DFT results

Calculations on BaHAt(100) (P4/nmm, #129) (9.4 Å slab) with DFT-HSE06 yield a surface energy of 0.33 J/m².
Calculations on Zr3TiN4(100) (I4/mmm, #139) (4.5 Å slab) with DFT-PBEsol yield a surface energy of 1.58 J/m².
With DFT-r2SCAN, we obtain for Pt6Ag5(100) (C2/m, #12) (7.4 Å slab) a surface energy of 1.78 J/m².
Calculations on the (11-20) surface of Hf2AlC MAX phase (P63/mmc) (8.1 Å film) with DFT-HSE06 (remark: doubtful: it includes the strain energy of another functional's geometry) yield a surface energy of 2.50 J/m².
With DFT-HSE06, we obtain for Sr2HgAsSb(100) (Cmc2_1, #36) (9.2 Å slab) a surface energy of 0.58 J/m².
With DFT-HSE06, we obtain for RhPt4Al5(101) (P4/m, #83) (11.3 Å slab) (remark: doubtful: it includes the strain energy of another functional's geometry) a surface energy of 1.65 J/m².
With vdW-DF2, we obtain for the (110) surface of Ba2SrZn (P4mm) (5.7 Å film) (remark: doubtful: it includes the strain energy of another functional's geometry) a surface energy of 0.31 J/m².
Calculations on Nb2VSe4(010) (C2/m, #12) (3.4 Å slab) with DFT-HSE06 (remark: not the ground state; doubtful: it includes the strain energy of another functional's geometry) yield a surface energy of 0.72 J/m².
With MS-PBEl, we obtain for HfTi2Sb(001) (Cmcm, #63) (5.9 Å slab) (remark: doubtful: it includes the strain energy of another functional's geometry) a surface energy of 1.88 J/m².
With DFT-HSE06, we obtain for CoPt2Ni3(010) (Cm, #8) (5.3 Å slab) (remark: doubtful: it includes the strain energy of another functional's geometry) a surface energy of 1.85 J/m².
With SevenNet-0 (machine-learned potential), we obtain for EuGa4(100) (I4/mmm, #139) (4.3 Å slab) a surface energy of 0.60 J/m².
Calculations on the (11-20) surface of Hf4GaGeC2 (P-6m2) (6.5 Å film) with MACE-MPA-0 (machine-learned potential) yield a surface energy of 1.93 J/m².